DFT results

## Zn$_{2}$Si$_{2}$P$_{2}$SbAs in #5
r2SCAN results
volume: 21 A^3/atom

## L21 MnFe$_{2}$Si, (110) plane strained biaxially by +1.6%
PBEsol results
remark: without LO-TO splitting
highest-frequency Γ mode without LO–TO splitting: 359 1/cm

## In$_{4}$NPAs$_{2}$ in #111
PBEsol results
compression modulus: 71 GPa

## BaAu2Sn2 in I4/mmm, +4.5% shear strain between [110] and [001]
optB88-vdW results
density of states N(E) averaged over approximately E$_{F}$ ± 0.2 eV: 0.488 states/eV per atom
strain energy per atom: 3.970 meV atom⁻¹
τ$_{shear}$: 1.075 GPa

## ScCu$_{4}$Cd in #216
HSE06 results
compression modulus: 107 GPa

## In$_{3}$VO$_{4}$ in #44
LDA results
formation energy: -1.7 eV/atom

## GeSiS$_{4}$ in #82
HSE06 results
calculated electronic band gap: 3.6 eV

## Ca$_{4}$AuCu in #97
r2SCAN results
lattice constant a: 7.230 angstrom
c lattice constant: 6.667 angstrom
ρ$_{calc}$: 4.010 g/cc
mean NN distance: 3.130 angstrom
shortest Cu nearest-neighbour distance: 3.130 angstrom
longest Cu bond length in the first coordination shell: 3.334 angstrom